Computed values

| compound | space group | system | experiment | functional | remark | result |
|---|---|---|---|---|---|---|
| gas-phase dissociation GeCl3(NEt2) → GeCl3 + NEt2 | - | - | - | PBE0-D3(BJ)//ωB97X-D3(BJ) | not checked against measurements | bond dissociation energy (BDE) at 0 K 2.88 eV |
| D022 Al3Nb | I4/mmm | r2SCAN structure | - | HSE06 + Boltzmann transport with a constant relaxation time | the same calculation in r2SCAN missed its lab check on Hall coefficients for a constant mean free path; the mean Hall coefficient's sign depends on the scattering that is assumed | ordinary RH (B ∥ a, B → 0, 295 K) -86.3 ×10⁻¹⁰ m³/C; low-field ordinary Hall coefficient RH at 295 K for B ∥ c 51.9 ×10⁻¹⁰ m³/C; directionally averaged low-field Hall coefficient R0 at T = 295 K -40.2 ×10⁻¹⁰ m³/C |
| α-cristobalite SiO2(101) at a single-silanol coverage of 4.9 groups/nm² | - | etch step (*O)3SiF + H2S(g) → (*O)2SiF(SH) + *OH (H2S breaking the Si-O back bond), A_cell = 1.63 nm² | - | r2SCAN+rVV10 | - | new Si-S bond length in the product 2.14 Å; new O-H bond length in the product 0.97 Å |
| amorphous HfO2 with 6.7 OH per nm² | - | reaction [C4H12NSi]* + Ru(tmm)(CO)3 → [C4H12NSi]Ru(tmm)(CO)2* + CO (Ru(tmm)(CO)3 = tricarbonyl(trimethylenemethane)ruthenium) at a full inhibitor layer of bis(dimethylamino)dimethylsilane (bound by SiMe2(NMe2)2 + H* → SiC4H12N* + C2H7N; 1.7 per nm²), 1.19 nm² cell, gas at 10 Pa | - | transition-state theory on ωB97M-V//r2SCAN+rVV10 | not checked against measurements; an unconfirmed saddle; one patch of a glass that a learned potential made; with estimated vibrations | lg(r_net / s⁻¹) per site, competing pathways excluded, T = 150 °C -16.1; lg(r_net / s⁻¹) per site, competing pathways excluded, T = 250 °C -13.1; lg(r_net / s⁻¹) per site, competing pathways excluded, T = 350 °C -11.1 |
| unsupported 12-cation-layer (001) slab cleaved from ferroelectric o-ZrO2 (Pca21) | - | polar axis: c, supercell: 1×2, negative-to-positive face transfer: 1 O²⁻ per 53 Å² | - | r2SCAN+rVV10 | the same calculation in HSE06 missed its lab check; the k-mesh can miss a band edge | ionization energy from the bulk VBM at the positive polar surface 7.44 eV; bulk-referenced ionization potential of the negatively polarized surface 7.66 eV |
| Ta2C | P-3m1 | - | Ta2C (cph metal sublattice): formation enthalpy = -210 kJ/mol (298 K) | r2SCAN | - | ΔEf -0.72 eV atom⁻¹ |
| neutral Ne atom interacting with a neutral Na atom in vacuum | - | sign convention: + for a positive Na end, state: lowest found | - | scalar-relativistic r2SCAN | - | dipole moment at a separation of 0.8 Å -0.27 D; dipole moment at a separation of 0.9 Å -0.47 D; dipole moment at a separation of 1 Å -1.07 D; dipole moment at a separation of 1.1 Å -1.48 D; dipole moment at a separation of 1.2 Å -1.69 D; dipole moment at a separation of 1.3 Å -1.82 D |
| Mo(110) slab with a p(2×1) array of O adatoms in threefold-coordinated hollows (½ monolayer) | - | C atom (bonded to 3 H and C; one of 4 alike) of intact adsorbed SiH3(NiPr2), adsorbed at a surface density of 0.89 × 10¹⁴ per cm² | - | r2SCAN+rVV10 | at best metastable, as a reacted form is lower | smallest bond length d(C–H) 1.09 Å; maximum C–H bond length 1.10 Å; r(C-C) 1.53 Å; height h above the top non-H atom of the adsorbate-free slab 2.8 Å |